Calculated properties

C3NNb4 [R-3m]
functional: DFT-r2SCAN
bulk modulus B: 307 GPa

Bi2Li3NaTl2 [P-3m1]
functional: r²SCAN+rVV10
bulk modulus B: 30 GPa

B3Fe5 [I4/mcm]
functional: DFT-r2SCAN
bulk modulus B: 227 GPa

AsFeGe3Ni3 [Pm]
functional: DFT-r2SCAN
bulk modulus B: 135 GPa

Rh4SbTe3 [Pm]
functional: DFT-r2SCAN
bulk modulus B: 114 GPa

Li2Ni2Mo3O12 [C2/c]
functional: r²SCAN+U
bulk modulus B: 66 GPa

Ca2I3Sn [P-3m1]
functional: r²SCAN+rVV10
bulk modulus B: 18 GPa

Ru3Ta2 [I4/mmm]
functional: DFT-r2SCAN
bulk modulus B: 253 GPa

BaB5O4 [Pmn21]
functional: DFT-r2SCAN
bulk modulus B: 149 GPa

AsCuMg [Pnma]
functional: DFT-r2SCAN
bulk modulus B: 87 GPa

Li2(OH)Cl [Pnma]
functional: DFT-r2SCAN
bulk modulus B: 24 GPa

Ge2NiO6 [P42/mnm]
functional: r²SCAN+U
bulk modulus B: 250 GPa